{"formula": "O_i near the a-SiO2/a-InGaZnO4 interface", "case": "5.7 Å into the amorphous InGaZnO4 from interface 1, bonded to 1 In + 1 O + 1 Zn at charge +2, bonded to 2 Ga + 1 In + 1 Zn at charge -2", "xc": "HSE06 hybrid DFT", "remark": "one site in one model; the glass itself may hold the carrier; includes a wider rearrangement of the stack; the defect moves or rebonds away from this site; not converged with the cell's size; its depth differs with its charge; this method missed its lab check", "trap energy ET − EV for the 0/-2 transition, with respect to the a-InGaZnO4 valence band [eV]": 1.94, "conduction band minimum of amorphous InGaZnO4 minus the (0/-2) charge transition level [eV]": 0.68, "trap energy ET − EV for the 0/-2 transition, with respect to the a-SiO2 valence band [eV]": 3.12, "conduction band minimum of amorphous SiO2 minus the (0/-2) charge transition level [eV]": 4.35}
{"formula": "Ga-site Si near the a-Al2O3/a-InGaZnO4 interface", "case": "0.3 Å into the amorphous InGaZnO4 from interface 2, at a site bonded to 5 O", "xc": "HISS", "remark": "one site in one model; a metastable level in HSE06; not converged with the cell's size; the same calculation in HSE06 missed its lab check", "trap energy ET − EV for the +2/+1 transition, with respect to the a-InGaZnO4 valence band [eV]": 1.25}